PET-MAD, harmonic (on a structure that the potential relaxed and DFT didn't) run on Cs₂PtO (cesium platinum oxide) (space group P4/mbm, no. 127) finished: lowest optical phonon at Γ (negative if imaginary) by a learned potential = 33 cm⁻¹, highest phonon at Γ without the LO shift by a learned potential = 560 cm⁻¹, lowest phonon among the waves that double the cell (negative if imaginary) by a learned potential = -32 cm⁻¹, most imaginary phonon (negative, or 0 if there is none) by a learned potential = -32 cm⁻¹, top of the phonon spectrum by a learned potential = 651 cm⁻¹
a learned potential, harmonic, on a structure that the potential relaxed and DFT didn't run on CsKNaCuSi4 (space group Ama2) finished: lowest optical phonon at Γ (negative if imaginary) by a learned potential = 3 cm⁻¹, highest phonon at Γ without the LO shift by a learned potential = 489 cm⁻¹, lowest phonon among the waves that double the cell (negative if imaginary) by a learned potential = -22 cm⁻¹, most imaginary phonon (negative, or 0 if there is none) by a learned potential = -22 cm⁻¹, top of the phonon spectrum by a learned potential = 490 cm⁻¹
a learned potential, harmonic, on a structure that the potential relaxed and DFT didn't run on NaBaTeF (space group P4/nmm, no. 129), element: Na finished: lowest optical phonon at Γ (negative if imaginary) by a learned potential = 66 cm⁻¹, highest phonon at Γ without the LO shift by a learned potential = 273 cm⁻¹, lowest phonon among the waves that double the cell (negative if imaginary) by a learned potential = 32 cm⁻¹, most imaginary phonon (negative, or 0 if there is none) by a learned potential = 0 cm⁻¹, top of the phonon spectrum by a learned potential = 312 cm⁻¹, mean phonon frequency by a learned potential = 141 cm⁻¹
PET-OMat, harmonic, on a structure that the potential relaxed and DFT didn't run on La-Ac-In compound LaAcIn (space group P6₃/mmc, no. 194) finished: lowest optical phonon at Γ (negative if imaginary) by a learned potential = 40 cm⁻¹, highest phonon at Γ without the LO shift by a learned potential = 122 cm⁻¹, lowest phonon among the waves that double the cell (negative if imaginary) by a learned potential = -29 cm⁻¹, most imaginary phonon (negative, or 0 if there is none) by a learned potential = -29 cm⁻¹, top of the phonon spectrum by a learned potential = 124 cm⁻¹
PET-OMAD, harmonic (on a structure that the potential relaxed and DFT didn't) run on NaPdH2 (space group P4/mmm) finished: lowest optical phonon at Γ (negative if imaginary) by a learned potential = 173 cm⁻¹, highest phonon at Γ without the LO shift by a learned potential = 1409 cm⁻¹, lowest phonon among the waves that double the cell (negative if imaginary) by a learned potential = 17 cm⁻¹, most imaginary phonon (negative, or 0 if there is none) by a learned potential = 0 cm⁻¹, top of the phonon spectrum by a learned potential = 1560 cm⁻¹, mean phonon frequency by a learned potential = 517 cm⁻¹
a learned potential, harmonic, on a structure that the potential relaxed and DFT didn't run on Ir-Zr-In compound Ir₂ZrIn (space group Fm3̄m, no. 225) finished: lowest optical phonon at Γ (negative if imaginary) by a learned potential = 95 cm⁻¹, highest phonon at Γ without the LO shift by a learned potential = 199 cm⁻¹, lowest phonon among the waves that double the cell (negative if imaginary) by a learned potential = 56 cm⁻¹, most imaginary phonon (negative, or 0 if there is none) by a learned potential = -41 cm⁻¹, top of the phonon spectrum by a learned potential = 223 cm⁻¹
a learned potential, harmonic, on a structure that the potential relaxed and DFT didn't run on Ba₅O₄(O₂) (space group Cm, no. 8) finished: lowest optical phonon at Γ (negative if imaginary) by a learned potential = 46 cm⁻¹, highest phonon at Γ without the LO shift by a learned potential = 927 cm⁻¹, lowest phonon among the waves that double the cell (negative if imaginary) by a learned potential = 37 cm⁻¹, most imaginary phonon (negative, or 0 if there is none) by a learned potential = 0 cm⁻¹, top of the phonon spectrum by a learned potential = 928 cm⁻¹, mean phonon frequency by a learned potential = 201 cm⁻¹
PET-MAD, harmonic (on a structure that the potential relaxed and DFT didn't) run on HfZr₂N₃ (hafnium zirconium nitride) (space group R3̄m, no. 166) finished: lowest optical phonon at Γ (negative if imaginary) by a learned potential = 112 cm⁻¹, highest phonon at Γ without the LO shift by a learned potential = 598 cm⁻¹, lowest phonon among the waves that double the cell (negative if imaginary) by a learned potential = 66 cm⁻¹, most imaginary phonon (negative, or 0 if there is none) by a learned potential = 0 cm⁻¹, top of the phonon spectrum by a learned potential = 612 cm⁻¹, mean phonon frequency by a learned potential = 336 cm⁻¹